compound  case  method  remark  ⁷¹Ga quadrupolar coupling constant C_Q [MHz]
a-InGaZnO4 (cooling rate 270 K/ps)  Ga atom (bonded to 4 O; 3.21 Å from the defect) at interstitial H (charge -1; as a hydroxyl; nearest metals Zn at 2.5 Å, In at 2.5 Å, In at 2.7 Å, Zn at 2.7 Å and Zn at 2.8 Å)  HSE06 on r²SCAN geometries  such values missed their lab check; a learned potential made the glass; the structure isn't a minimum in HSE06; it may ionize in a larger cell; metals trap two of the electrons, and in HSE06 such forms are almost never as stable as charge +1; includes a lasting rearrangement of the glass  20.3